{"compound": "K2Li2ZrTe4", "space_group": "C2, #5", "method": "r²SCAN", "lattice constant a [Å]": 6.580, "lattice constant b [Å]": 14.54, "lattice constant c [Å]": 6.567}
{"compound": "CuInTe2", "space_group": "Pmn21", "system": "neutral Cu interstitial, 32-atom cell, from the pure elements", "method": "r2SCAN+D4+SOC", "remark": "doubtful: it includes the strain energy of another functional's geometry", "defect formation energy [eV]": 1.13}
{"compound": "(11-20) ordered Rb0.5K1.5NaAs surface", "space_group": "P3m1, #156", "system": "slab thickness = 13.3 Å", "method": "r2SCAN+rVV10", "calculated band gap [eV]": 0.29}
{"compound": "Ba3Cu4P4", "space_group": "P-3m1", "system": "As substituting for P (3-fold site), 1 in 12", "method": "r²SCAN", "substitution energy [eV]": 0.01}
{"compound": "(1 0 0) In2GaP2As surface", "space_group": "I-4m2, #119", "system": "slab thickness = 4.1 Å", "method": "LDA", "ionization energy [eV]": 5.21}
{"compound": "BaNi3Ga2", "space_group": "P-1, #2", "method": "rev-vdW-DF2", "density of states within about 0.4 eV of the Fermi level [states/eV per atom]": 0.693}
{"compound": "K2NaCdF6", "space_group": "I4/m, #87", "system": "Hg_Cd, substituted fraction x = 1/4", "method": "GGA-PBEsol", "density of states within about 0.4 eV of the Fermi level [states/eV per atom]": 0.545}
{"compound": "(1 1 0) full-Heusler MgPd2Sb surface", "system": "slab thickness = 11.4 Å", "method": "GGA-PBEsol", "work function [eV]": 4.28}
{"compound": "HfGeO4 (hafnium germanate)", "space_group": "P21212, #18", "system": "neutral V_Hf, pure-element reservoirs, 24-atom supercell", "method": "r²SCAN", "remark": "doubtful: a missing or small moment may come from starting with too little spin, or none", "defect formation energy [eV]": 18.72}
{"compound": "UBi2 (uranium dibismuthide)", "space_group": "P4/nmm, #129", "experimental value": "ordered moment = 2.1 μB (Cu2Sb type, for U, neutron diffraction)", "method": "r²SCAN", "remark": "not the ground state", "density of states within about 0.2 eV of the Fermi level [states/eV per atom]": 0.820, "spin polarisation near the Fermi level [%]": 55.14, "largest spin moment on one atom [μB]": 2.214}
{"compound": "SnGeSi4", "space_group": "P3m1, #156", "system": "P_Ge (next to 1 Ge and 3 Si), substituted fraction x = 1/6", "method": "SG4", "density of states within about 0.4 eV of the Fermi level [states/eV per atom]": 0.190}
{"compound": "Sc2In2GaN5", "space_group": "Immm", "system": "(010) surface, 9.1 Å film", "method": "r²SCAN", "surface energy [J/m2]": 1.03}